crystal, space group, theory, result
Zr4C3O, #65, PET-OMAD-S (machine-learned potential), modulus of rigidity (Hill average) 135.0 GPa; E_VRH 333.1 GPa; Poisson's ratio (Voigt–Reuss–Hill average) 0.234; longitudinal sound velocity v_l (polycrystalline) 7.480 km s⁻¹; transverse sound velocity v_t of the polycrystalline aggregate 4.410 km s⁻¹; Debye temperature from elastic wave velocities 627.5 K
Ag2PAsO6, #2, DFT-PBEsol, modulus of rigidity (Hill average) 31.66 GPa; E_VRH 84.55 GPa; Poisson's ratio (Voigt–Reuss–Hill average) 0.335; longitudinal sound velocity v_l (polycrystalline) 4.704 km s⁻¹; transverse sound velocity v_t of the polycrystalline aggregate 2.342 km s⁻¹
Ba2Ag2Bi2Se5S, #6, DFT-PBEsol, modulus of rigidity (Hill average) 21.86 GPa; E_VRH 55.89 GPa; highest zone-center phonon frequency of the computed cell 214.6 cm-1; ΔH_mix relative to BaAgBiSe3 (P21/m) and BaAgBiS3 (P21/m) 2.454 meV/atom; Poisson's ratio (Voigt–Reuss–Hill average) 0.279; longitudinal sound velocity v_l (polycrystalline) 3.263 km s⁻¹
CsBaCO3F, #187, DFT-PBEsol, modulus of rigidity (Hill average) 17.02 GPa; E_VRH 44.86 GPa; elastic tensor component C11 70.58 GPa; elastic tensor component C12 34.01 GPa; elastic tensor component C13 20.66 GPa